Formula  Functional  Remark  Result
single N2 molecule on a suspended graphene membrane with one hydrogen-passivated pore (six atoms of one ring removed, 6 edge sites, one H per site)  HSE06-D3(BJ) on r2SCAN+rVV10 geometries  r2SCAN+rVV10 missed its lab check on the few such cases measured; partly strain, at r2SCAN+rVV10's lattice constant  permeation TS energy (gas-phase reference) 1.98 eV; permeation barrier from the physisorbed state 2.12 eV
one HCl molecule on free-standing monolayer h-BN with a triangular nine-atom hole (six B and three N) whose 9 rim atoms each carry one H  RPBE-D3(0) on r2SCAN+rVV10 geometries  r2SCAN+rVV10 missed its lab check on the few such cases measured; Cl comes free of the sheet; one such state, which may not be the lowest  energy relative to the free gas (dissociated) -0.45 eV